[DFT-PBEsol] CoBaS2O8 in #12, Co_i^0, 36-atom simulation cell, with respect to the elemental phases: defect formation enthalpy ΔHf = 3.28 eV
[SOGGA] GaAgBr2I2 in #1, Ag_I^0 (site 2 of 2), 30-atom simulation cell, with respect to the elemental phases (remark: doubtful: it includes the strain energy of another functional's geometry): defect formation enthalpy ΔHf = 2.29 eV
[BEEF-vdW] ordered W0.5Mo0.5Al5 in #149, W_Al^0 (site 2 of 5), 36-atom simulation cell, with respect to the elemental phases (remark: doubtful: it includes the strain energy of another functional's geometry): defect formation enthalpy ΔHf = 0.92 eV
[DFT (LDA)] AgNiS4 in #13, S_Ni^0, 24-atom simulation cell, with respect to the elemental phases (remark: doubtful: it includes the strain energy of another functional's geometry): defect formation enthalpy ΔHf = 1.23 eV
[AM05] NiPt3Ca2Si4 in #115, Vac_Pt^0 (4-fold site), 30-atom simulation cell, with respect to the elemental phases (remark: doubtful: it includes the strain energy of another functional's geometry): defect formation enthalpy ΔHf = 2.69 eV
[PET-OMat-S (machine-learned potential)] La8Ir3Te4Se in R-3m, neutral La interstitial, 32-atom cell, from the pure elements: defect formation enthalpy ΔHf = 2.64 eV
[DFT-r2SCAN] Zr5Sn3C in P63/mcm, neutral Sn-on-Zr antisite (8-fold site), 36-atom cell, from the pure elements: defect formation enthalpy ΔHf = 1.75 eV
[DFT-HSE06] Bi2SnZr6 in #157, Bi_Zr^0 (4-fold site), 27-atom simulation cell, with respect to the elemental phases (remark: doubtful: it includes the strain energy of another functional's geometry): defect formation enthalpy ΔHf = 2.51 eV
[DFT-PBEsol] ordered Mg0.5Zn0.5O in #25, Vac_Zn^0 (site 1 of 3), 32-atom simulation cell, with respect to the elemental phases: defect formation enthalpy ΔHf = 5.91 eV
[TM] Ca7In3O2 in Cmmm, neutral In vacancy (next to 10 Ca and 2 In), 24-atom cell, from the pure elements (remark: doubtful: it includes the strain energy of another functional's geometry): defect formation enthalpy ΔHf = 2.40 eV
[DFT-HSE06] TiCu2Ge in P4/mmm, neutral Ti vacancy, 32-atom cell, from the pure elements (remark: doubtful: it includes the strain energy of another functional's geometry): defect formation enthalpy ΔHf = 2.64 eV
[HSE06+D3(BJ)] Ni3RhSe8 in #164, Vac_Se^0 (next to 2 Ni and 1 Rh), 36-atom simulation cell, with respect to the elemental phases (remark: doubtful: it includes the strain energy of another functional's geometry): defect formation enthalpy ΔHf = 1.80 eV
[DFT-PBEsol] Al2ZnCu3 in #74, Vac_Cu^0 (14-fold site), 24-atom simulation cell, with respect to the elemental phases: defect formation enthalpy ΔHf = 0.27 eV
[PET-OMat-S (machine-learned potential)] Au3TaSe4 in P-43m, neutral Au vacancy, 32-atom cell, from the pure elements: defect formation enthalpy ΔHf = -0.31 eV
[r2SCAN+D3(BJ)-ATM] Rh2HfLa in #123, Vac_Hf^0, 32-atom simulation cell, with respect to the elemental phases: defect formation enthalpy ΔHf = 3.77 eV
[SOGGA] Co3SnGe2 in #191, Co_Sn^0, 36-atom simulation cell, with respect to the elemental phases (remark: doubtful: it includes the strain energy of another functional's geometry): defect formation enthalpy ΔHf = 2.69 eV
[DFT-PBEsol] Cd5MgTe6 in #146, Vac_Te^0 (site 1 of 4), 24-atom simulation cell, with respect to the elemental phases: defect formation enthalpy ΔHf = 2.67 eV
[r2SCAN+rVV10] La3Sn4Bi in I4/mcm, neutral La vacancy (8-fold site), 32-atom cell, from the pure elements (remark: doubtful: it includes the strain energy of another functional's geometry): defect formation enthalpy ΔHf = 2.80 eV
[mBEEF] Zn2Cd3Mg3S8 in #81, Vac_Zn^0 (site 2 of 2), 32-atom simulation cell, with respect to the elemental phases (remark: doubtful: it includes the strain energy of another functional's geometry): defect formation enthalpy ΔHf = 4.65 eV
[DFT-r2SCAN] In2La6NO in #225, Vac_O^0, 40-atom simulation cell, with respect to the elemental phases: defect formation enthalpy ΔHf = 7.10 eV
[r2SCAN+rVV10] B2AsP in #115, Vac_As^0, 32-atom simulation cell, with respect to the elemental phases (remark: doubtful: it includes the strain energy of another functional's geometry): defect formation enthalpy ΔHf = 5.50 eV
[r2SCAN+rVV10] SnCd2MgO4 in #38, Mg_i^0, 32-atom simulation cell, with respect to the elemental phases (remark: doubtful: it includes the strain energy of another functional's geometry): defect formation enthalpy ΔHf = -0.46 eV
[MACE-MPA-0+D3(BJ) (machine-learned potential)] AlGeTe3, Vac_Ge^0 in a sheet, 40-atom simulation cell, with respect to the elemental phases: defect formation enthalpy ΔHf = 0.70 eV
[r2SCAN+rVV10] AlGaNiRu in #47, Ru_Ni^0, 32-atom simulation cell, with respect to the elemental phases: defect formation enthalpy ΔHf = -0.08 eV